First-principles data

the reaction N2H4* → NH2NH* + H* on Ir(111) precovered with 1.9 acac per nm², 1.61 nm² cell, acac: acetylacetonate / optB88-vdW//rev-vdW-DF2 (remark: the same calculation in rev-vdW-DF2 missed its lab check on clean surfaces' barriers; any barrier to entering the layer is left out) / energy of the transition state relative to the gas-phase reactant -0.85 eV
hydroxylated hexagonal La2O3(0001), with 10.0 OH per nm², C atom (in C6H17N2OZr; bonded to 3 H and C; one of 2 alike) of the adsorbed product of the step O-Zr(NEtMe)3* + H2O → O-Zr(NEtMe)2(OH)* + HNEtMe (earlier: Zr(NEtMe)4 binds at O-H and loses NEtMe as HNEtMe), coverage 0.83 per nm² / r2SCAN ΔSCF on r2SCAN+rVV10 geometries (remark: not checked against measurements; one of several forms of this termination; the surface is metastable, as it has a lower form; the product may have lower forms) / initial-state part of the C 1s shift (relative to C bonded to 3 H and C in gaseous Zr(NEtMe)4) -0.41 eV
Rh(acac)(CO)2* → Rh(CO)2* + acac* step on rhodium (211) precovered with 7.9 O per nm², 1.78 nm² cell, acac: acetylacetonate / rev-vdW-DF2 (remark: this method missed its lab check on clean surfaces' barriers; the surface itself rearranges; DFT didn't follow the whole path) / activation barrier from the adsorbed reactant 0.73 eV / energy of the transition state relative to the gas-phase reactant -0.83 eV
V_N–O pair near the HfO2/GaN(0001) heterointerface, 1.5 Å into the GaN from interface 1, the Ga face, (0001), of GaN against HfO2 / HISS (remark: one site in one model; the defect moves or rebonds away from this site; includes a wider rearrangement of the stack; not checked against measurements) / binding energy (positive if bound) relative to a free O atom (charge +1 before and after) 6.12 eV / binding energy (positive if bound) relative to a free O atom (Fermi level at the VBM of GaN) 2.17 eV / binding energy (positive if bound) relative to a free O atom (Fermi level at mid-gap of GaN) 6.12 eV
ZrSi2 in Cmcm, Cu migration by the vacancy mechanism, on Zr's site, paired with a vacancy of Zr, axes c < a < b / RPBE on r2SCAN geometries (remark: the same calculation in r2SCAN missed its lab check) / activation energy of diffusion at a fixed vacancy concentration 3.14 eV
layered hexagonal (held flat) GaN with Be on 16.7% of the cation sites and Hf on 16.7% of the cation sites, stress-free, one quasi-random Ga32Be8Hf8N48 cell / r2SCAN+rVV10 (remark: the same calculation in HSE06 missed its lab check) / calculated band gap (counting any defect levels) 1.6 eV
NbAl3 in I4/mmm, Mo on Nb's site / r²SCAN / Bader charge of Mo -1.86 e / magnetic moment of Mo 0 μB / relaxation volume -4.3 Å³ / shortest Mo-Al distance 2.69 Å
α-cristobalite SiO2(101) with 4.9 single silanols per nm², band of the O-H stretch of OH bonded to Si (one mode per cell) at the reacting site before the step O-SiMe3* + Sn(NMe2)4 → O-Sn(NMe2)3* + SiMe3(NMe2) (earlier: SiMe3(NMe2) binds at O-H and loses NMe2 as HNMe2), 1.6 nm² cell / r2SCAN+rVV10 / mean length of the stretching bonds 0.963 Å / Cartesian force constant between the bond's two atoms (along the bond) 48.9 eV/Å²